## Sn₃SeTe₂ [I4/mmm, No. 139]
PET-MAD-S 1.6 (machine-learned potential) results
formation energy per atom: -0.31 eV per atom

## Li-Mg-In compound Li₃MgIn₄ [P4̄m2, No. 115]
PET-OMAD-S (machine-learned potential) results
formation energy per atom: -0.21 eV per atom

## KRbLiHgF6 [P4/nmm]
SevenNet-0 (machine-learned potential) results
formation energy per atom: -2.18 eV per atom

## AlB4NP4 [R3m]
MS2 results
remark: doubtful: it includes the strain energy of another functional's geometry
formation energy per atom: -0.19 eV per atom

## tungsten gallium carbide W₃GaC₂ [P6₃/mmc, No. 194]
SevenNet-0 (machine-learned potential) results
remark: doubtful: it relaxed to a cell whose proportions differ from the given one's by over 8%
formation energy per atom: 0.07 eV per atom

## In7N3As3Sb [Imm2]
r²SCAN results
formation energy per atom: -0.04 eV per atom

## Hf6PtSn [P-3]
r²SCAN results
formation energy per atom: -0.44 eV per atom

## Sc5BiTe4 [Immm]
SCAN+rVV10 results
formation energy per atom: -1.15 eV per atom

## sodium bismuth sulfide NaBiS₂ [R3m, No. 160]
PET-OMat-S (machine-learned potential) results
formation energy per atom: -0.72 eV per atom

## SrTa2V2O11 [Cm]
r²SCAN results
formation energy per atom: -3.00 eV per atom

## Pd-Pt compound Pd₅Pt₄ [C2/m, No. 12]
PET-OMAD-S (machine-learned potential) results
formation energy per atom: -0.04 eV per atom

## Co2Rh3Pt2 [C2/m]
PET-OMat-S (machine-learned potential) results
formation energy per atom: -0.02 eV per atom

## Ba-Ir-Ni-Zn compound Ba₂IrNiZn₆ [R3̄m, No. 166]
r²SCAN results
formation energy per atom: -0.32 eV per atom

## Ba-Bi compound BaBi₂ [C2/m, No. 12]
BEEF-vdW results
formation energy per atom: -0.60 eV per atom

## GaBSb₂ [P4̄m2, No. 115]
PBEsol results
formation energy per atom: 0.27 eV per atom

## Ge₃PO₄F₃ [P1, No. 1]
HSE06 results
remark: doubtful: it includes the strain energy of another functional's geometry
formation energy per atom: -1.97 eV per atom